Computed values

Task: estimate the r2SCAN result for orthorhombic Ca₂NiPt₂ (Immm, #71).
Answer: number of electrons in occupied 3d states per Ni atom 8.9, occupied Ni 3d band centre relative to E_F -1.27 eV, number of electrons in occupied 5d states per Pt atom 9.3 and occupied Pt 5d band centre relative to E_F -3.27 eV

Q: What does r2SCAN give for Hf4Zr4In3 (Immm)?
A: The number of electrons in occupied 5p states per In atom is 2.4 and the occupied In 5p band centre relative to E_F is -2.45 eV.

Q: What does r2SCAN give for TmMo2SbO9 (C2/c)?
A: The number of electrons in occupied 5p states per Sb atom is 1.5, the occupied Sb 5p band centre relative to the VBM is -3.12 eV, the number of electrons in occupied 2p states per O atom is 4.8 and the occupied O 2p band centre relative to the VBM is -2.64 eV.

Task: estimate the r2SCAN result for NbFeRh14 (P4/mmm).
Answer: number of electrons in occupied 4d states per Nb atom 4.0, occupied Nb 4d band centre relative to E_F -3.35 eV, number of electrons in occupied 3d states per Fe atom 6.4, occupied Fe 3d band centre relative to E_F -3.70 eV, number of electrons in occupied 4d states per Rh atom 8.2 and occupied Rh 4d band centre relative to E_F -3.03 eV

Q: What does r2SCAN give for triclinic Rb₂Zn(H₂P₂O₇)₂·2H₂O (P1̄, #2)?
A: The number of electrons in occupied 3p states per P atom is 1.1, the occupied P 3p band centre relative to the VBM is -5.22 eV, the number of electrons in occupied 2p states per O atom is 5.1 and the occupied O 2p band centre relative to the VBM is -2.90 eV.

Q: What does r2SCAN give for hexagonal CeZnGa (P6₃/mmc, #194)?
A: The number of electrons in occupied 5d states per Ce atom is 2.4, the occupied Ce 5d band centre relative to E_F is -2.04 eV, the number of electrons in occupied 4f states per Ce atom is 1.1, the occupied Ce 4f band centre relative to E_F is -0.36 eV, the number of electrons in occupied 3d states per Zn atom is 9.9 and the occupied Zn 3d band centre relative to E_F is -7.40 eV.

Q: What does r2SCAN+rVV10 give for SO2ClF (Pca21)?
A: The number of electrons in occupied 3p states per S atom is 1.4, the occupied S 3p band centre relative to the VBM is -5.85 eV, the number of electrons in occupied 3p states per Cl atom is 5.1, the occupied Cl 3p band centre relative to the VBM is -1.37 eV, the number of electrons in occupied 2p states per O atom is 4.7 and the occupied O 2p band centre relative to the VBM is -2.34 eV.

Q: What does r2SCAN+rVV10 give for monoclinic C₄H₄N₆O₂ (P2₁/c, #14)?
A: The number of electrons in occupied 2p states per N atom is 3.4 and the occupied N 2p band centre relative to the VBM is -5.04 eV.

Task: estimate the r2SCAN result for hexagonal lanthanum hydroxide.
Answer: number of electrons in occupied 1s states per H atom 0.3 and occupied H 1s band centre relative to the VBM -5.07 eV

Task: estimate the r2SCAN result for orthorhombic VRu₆Ga₅ (Immm, #71).
Answer: number of electrons in occupied 3d states per V atom 3.6, occupied V 3d band centre relative to E_F -2.56 eV, number of electrons in occupied 4d states per Ru atom 7.4, occupied Ru 4d band centre relative to E_F -2.23 eV, number of electrons in occupied 4s states per Ga atom 1.0 and occupied Ga 4s band centre relative to E_F -7.49 eV

Task: estimate the r2SCAN result for rhombohedral Ag₂Ga₆Al (R3, #146).
Answer: number of electrons in occupied 4d states per Ag atom 9.7, occupied Ag 4d band centre relative to E_F -5.67 eV, number of electrons in occupied 4s states per Ga atom 1.2, occupied Ga 4s band centre relative to E_F -5.76 eV, number of electrons in occupied 4p states per Ga atom 2.0 and occupied Ga 4p band centre relative to E_F -3.90 eV

Q: What does r2SCAN give for tetragonal Ni₃Ir (I4/mmm, #139)?
A: The number of electrons in occupied 3d states per Ni atom is 8.8, the occupied Ni 3d band centre relative to E_F is -2.28 eV, the number of electrons in occupied 5d states per Ir atom is 8.1 and the occupied Ir 5d band centre relative to E_F is -3.45 eV.

Task: estimate the r2SCAN+U result for monoclinic Sr₂NiIrO₆ (P2₁/c, #14).
Answer: number of electrons in occupied 3d states per Ni atom 8.1, occupied Ni 3d band centre relative to the VBM -3.21 eV, number of electrons in occupied 5d states per Ir atom 6.0, occupied Ir 5d band centre relative to the VBM -5.07 eV, number of electrons in occupied 2p states per O atom 5.1 and occupied O 2p band centre relative to the VBM -2.82 eV

Q: What does r2SCAN+rVV10 give for tetragonal RbInCl₂F₂ (P4/mmm, #123)?
A: The number of electrons in occupied 4p states per Rb atom is 6.0, the occupied Rb 4p band centre relative to the VBM is -8.24 eV, the number of electrons in occupied 5s states per In atom is 0.6, the occupied In 5s band centre relative to the VBM is -5.23 eV, the number of electrons in occupied 5p states per In atom is 0.6 and the occupied In 5p band centre relative to the VBM is -2.78 eV.

Q: What does r2SCAN+rVV10 give for orthorhombic BaPdScSe₃ (Pnma, #62)?
A: The number of electrons in occupied 5p states per Ba atom is 6.0, the occupied Ba 5p band centre relative to E_F is -13.06 eV, the number of electrons in occupied 4d states per Pd atom is 9.2, the occupied Pd 4d band centre relative to E_F is -2.63 eV, the number of electrons in occupied 3d states per Sc atom is 1.7 and the number of electrons in occupied 4p states per Se atom is 4.9.

Task: estimate the r2SCAN result for rhombohedral Hf₄C₂S (R3̄m, #166).
Answer: number of electrons in occupied 5d states per Hf atom 2.9, occupied Hf 5d band centre relative to E_F -3.35 eV, number of electrons in occupied 2p states per C atom 3.4, occupied C 2p band centre relative to E_F -3.86 eV, number of electrons in occupied 3p states per S atom 4.7 and occupied S 3p band centre relative to E_F -5.68 eV